Computed values

hexagonal In₃Cu₂IrMg₃ (space group P6̄2m, hexagonal) by DFT-r2SCAN => unscreened Drude plasma frequency ħω_p 5.04 eV, smallest principal Drude plasma energy ħω_p 4.29 eV, lowest bulk plasmon energy 12.57 eV, negative of the ratio of the real to the imaginary part of the permittivity at 633 nm 0.64, α_s (opaque sample) 29 %, light transmittance τ_v of a 10 nm layer 21 %
monoclinic PaCr₂Na₃Te₆ (space group C2/m, monoclinic) by r2SCAN+rVV10 => occupied Te 5s band centre relative to E_F -11.38 eV, Te 5p orbital occupancy per atom 4.7, occupied Te 5p band centre relative to E_F -3.00 eV
rhombohedral Au₃LaTe₃ (space group R3̄, rhombohedral) by r2SCAN+rVV10 => nearest-neighbour Au–Te distance 2.64 Å, nearest-neighbour La–Te distance 3.31 Å
CsLaGe2Br8 (space group P-1) by r2SCAN+rVV10 => m_e* at 18° from [11̄1̄] 0.85 m0, conduction-band effective mass at 22° to the b direction 1.7 m0, effective mass m_n* for electrons 27° away from the a axis 2.9 m0
tetragonal Co₆GeSi (space group P4/mmm, tetragonal) by DFT-HSE06 => computed band gap E_g 0.00 eV
tetragonal Ni₂Y₅Sb (space group I4/mcm, tetragonal) by DFT-r2SCAN => density of states at the Fermi energy including spin-orbit interaction 0.81 per eV per atom
Sr2Mg17 (space group P63/mmc) by DFT-r2SCAN => G-modulus 23.6 GPa, Young modulus 57.5 GPa, Poisson's ratio (μ) 0.22, crystal density 2.00 g/cm3, B 34.1 GPa, universal anisotropy factor A_U 0.16
monoclinic Ba₂NiB₂O₆ (space group C2/m, monoclinic) by r2SCAN+U => elastic modulus c11 210 GPa, elastic modulus c12 120 GPa, elastic modulus c13 33.9 GPa, elastic modulus c22 253 GPa, elastic modulus c23 65.8 GPa, elastic modulus c33 107 GPa